Calculated properties

According to r2SCAN meta-GGA, Cu impurity at the Σ7 (21-30)[0001] symmetric tilt grain boundary in hexagonal close-packed Ru (substituting on the most compressed Ru site, one solute atom per 0.61 nm²) (remark: this method missed its lab check) has a segregation energy from a substitutional site in bulk Ru (negative if bound) of -0.59 eV.